Computed values

Crystal; Space group; System; Theory; Remark; Result
tetragonal Ag₂Cu₂InSc₂Sn; P4̄m2; -; r2SCAN; -; atomic volume 17.7 A^3/atom
triclinic AlGa₃In₂Se₆; P1; atomic ordering with P1 symmetry; rev-vdW-DF2; -; "crystal density 4.901 g/cm^3; average nearest-neighbour interatomic distance 2.501 Å; a-axis lattice constant 7.745 Å; b lattice parameter 8.606 Å; lattice constant c 10.81 Å"
Ga4Fe4N; I4/mmm; -; PBEsol; -; net spin moment 0.31 Bohr magnetons per atom
NaBiW2Se8; C2/m; -; r2SCAN; -; heat of formation -0.34 eV/atom
tetragonal FeLaSi; P4/nmm; (100)-plane biaxial strain: -1.5%; SevenNet-0 (machine-learned potential); -; "elastic strain energy 3.590 meV per atom; ⟨σ_∥⟩ (tension positive) -1.940 GPa"
tetragonal CsHgRbTe; P4₂22; -; r2SCAN; doubtful; m_e* 0.37 mₑ
rhombohedral CrFrS₂; R3̄m; up-up-down-down spin configuration; WC+U; -; net spin moment 0.00 Bohr magnetons per atom
cubic InNV₃; Pm3̄m; -; PBEsol; -; DOS near E_F (about ±0.2 eV) 1.477 states/eV per atom